Simulation summary

compound; space group; method; remark; surface formation energy [J m⁻²]
(211)-oriented La4Ga6O15 surface; Ima2, orthorhombic; r²SCAN; perhaps lowered by a distortion; 1.29